According to r2SCAN+rVV10, the (001) surface of ZrS2Cl2 in C2/m has a semilocal ionisation energy of 6.32 eV and a semilocal electron affinity of 4.72 eV.